zinc-blende GaAs (F-43m), vacancy of As, charge +2, spin 1/2, about C3v symmetry, nucleus: As with 4 Ga at 2.45 to 2.46 Å, 6.03 Å from the atom with the most spin, mean of 6 alike
functional: PBEsol on HSE06 geometries
remark: this charge is never the stable one; the isotropic part lacks core polarization; in a test radical the isotropic part was over 25% off the all-electron value
isotropic ⁷⁵As hyperfine coupling a: 18.3 MHz
axial ⁷⁵As hyperfine coupling b (A∥ = a + 2b): 1.32 MHz